r2SCAN+rVV10 run on Tl2PbCu2Br6 [C2/m, monoclinic] finished: 6s orbital population per Tl atom (occupied states) = 2.0, DOS-weighted average of E − E_VBM over occupied Tl 6s states = -4.67 eV, 6p orbital population per Tl atom (occupied states) = 0.7, 6s orbital population per Pb atom (occupied states) = 2.0, DOS-weighted average of E − E_VBM over occupied Pb 6s states = -7.52 eV, 6p orbital population per Pb atom (occupied states) = 1.4
r2SCAN+rVV10 run on Tl2SrThCl8 [Pmmm] finished: 3p orbital population per Cl atom (occupied states) = 5.5, DOS-weighted average of E − E_VBM over occupied Cl 3p states = -2.24 eV
r2SCAN+rVV10 run on C12H14Cl2N2Zn [C2/c, monoclinic] finished: 2p orbital population per N atom (occupied states) = 4.1, DOS-weighted average of E − E_VBM over occupied N 2p states = -6.10 eV, 1s orbital population per H atom (occupied states) = 0.6, DOS-weighted average of E − E_VBM over occupied H 1s states = -5.87 eV, 3d orbital population per Zn atom (occupied states) = 10, DOS-weighted average of E − E_VBM over occupied Zn 3d states = -5.56 eV
r2SCAN run on Ca2In [P63/mmc] finished: 5s orbital population per In atom (occupied states) = 1.6, centroid of the occupied In 5s PDOS (E_F = 0) = -5.14 eV, 5p orbital population per In atom (occupied states) = 3.5, centroid of the occupied In 5p PDOS (E_F = 0) = -1.03 eV
r2SCAN+rVV10 run on USI3 [Imma, orthorhombic] finished: 6d orbital population per U atom (occupied states) = 2.6, 5f orbital population per U atom (occupied states) = 2.8, DOS-weighted average of E − E_VBM over occupied U 5f states = -0.83 eV, 3p orbital population per S atom (occupied states) = 4.2, DOS-weighted average of E − E_VBM over occupied S 3p states = -1.95 eV, 5p orbital population per I atom (occupied states) = 5.1
r2SCAN run on PbS3O10 [Pbcn, orthorhombic] finished: 2p orbital population per O atom (occupied states) = 4.8, DOS-weighted average of E − E_VBM over occupied O 2p states = -2.95 eV
r2SCAN+U run on BaHoCo4O7 [Cmc21, orthorhombic] finished: 2p orbital population per O atom (occupied states) = 5.2, DOS-weighted average of E − E_VBM over occupied O 2p states = -3.24 eV
r2SCAN run on ScZr4 [I4/m] finished: 3d orbital population per Sc atom (occupied states) = 1.7, centroid of the occupied Sc 3d PDOS (E_F = 0) = -1.21 eV, 4d orbital population per Zr atom (occupied states) = 3.2, centroid of the occupied Zr 4d PDOS (E_F = 0) = -1.30 eV